Simulation summary

Task: estimate the PET-OMat-S (machine-learned potential) result for L10 PdPt (+1.5% biaxial strain in the (001) plane, other dimensions held).
Answer: E(ε) − E(0) 9.236 meV per atom and average of the two in-plane principal stresses (tension taken as positive) 6.071 GPa

Task: estimate the PBEsol result for monoclinic AlGa3As3Sb (Cm, monoclinic).
Answer: conduction-band effective mass 0.04 m0

Task: estimate the r²SCAN result for monoclinic Ta6CAsN4 (Pm, monoclinic).
Answer: calculated bandgap 0.00 eV

Task: estimate the r²SCAN+rVV10 result for half-Heusler TaFeSb (F-43m).
Answer: frequency of the lowest Γ-point optical mode (negative values denote imaginary frequencies) 184.4 cm⁻¹

Task: estimate the SevenNet-0 (machine-learned potential) result for cubic ZrHfBa2O6 (Fm-3m, cubic).
Answer: cell volume per atom 15.1 Å³ per atom

Task: estimate the PET-OMat-S (machine-learned potential) result for Ga2NAs (R3m).
Answer: cell volume per atom 17.3 Å³ per atom

Q: What does rSCAN give for cubic AlCd (Pm-3m, cubic) (remark: doubtful)?
A: The ⟨vF⟩ is 16.09 10⁵ m/s.

Q: What does MACE-MPA-0 (machine-learned potential) give for tetragonal HfAl2CaO6 (I-42m, tetragonal)?
A: The frequency of the lowest Γ-point optical mode (negative values denote imaginary frequencies) is -241.4 cm⁻¹.